Computed values

Compound; Space group; Functional; Result
monoclinic CsTm(SeO3)Cl2; P2_1/c, No. 14; r2SCAN shifted to the HSE06 gap; "refractive index at 589 nm at 26° to the c axis 1.67; nb(589 nm) 1.68; n(589 nm) at 13° from the a axis 1.73"
trigonal Ge2As2Te5; P-3m1, No. 164; r2SCAN+rVV10 shifted to the HSE06 gap; "ordinary refractive index at 589 nm 4.66; refractive index for 589 nm light polarised parallel to the c-axis 4.37"
monoclinic MnAu2F8; P2_1/c, No. 14; r2SCAN+U shifted to the HSE06 gap; "nb(589 nm) 1.65; refractive index at 589 nm at 33° to the c axis 1.99; n(589 nm) at 53° from the a axis 2.09"
hexagonal BaCaAs2; P-62m, No. 189; r2SCAN+rVV10 shifted to the HSE06 gap; "ordinary refractive index at 589 nm 2.86; refractive index for 589 nm light polarised parallel to the c-axis 4.12"